Simulation summary

Q: What does PBEsol on r2SCAN+rVV10 geometries give for a free-standing (112) slab of tetragonal (P42/nmc) Hf0.5Zr0.5O2 with 8 cation layers (indexed on a 3.6 × 3.6 × 5.2 Å cell, Hf and Zr in alternate planes, with 2 H2O taken up on each face per 37 Å² cell) (remark: not checked against measurements)?
A: The energy of the crystal that it was cut from relative to the bulk monoclinic (P21/c) phase is 106.6 meV per cation.

Task: estimate the PBEsol on r2SCAN+rVV10 geometries result for a free-standing (011) film of 5 cation layers cut from antipolar orthorhombic (Pbca) HfO2 (indexed on a 10.0 × 5.2 × 5.0 Å cell, bare) (remark: not checked against measurements).
Answer: energy of the crystal that it was cut from relative to the bulk monoclinic (P21/c) phase 42.3 meV per cation

Q: What does PBEsol on r2SCAN+rVV10 geometries give for a free-standing (001) slab of tetragonal (P42/nmc) ZrO2 with 6 cation layers (indexed on a 3.6 × 3.6 × 5.2 Å cell, with 2 NH3 taken up on each face per 26 Å² cell) (remark: not checked against measurements)?
A: The energy of the crystal that it was cut from relative to the bulk monoclinic (P21/c) phase is 78.7 meV per cation.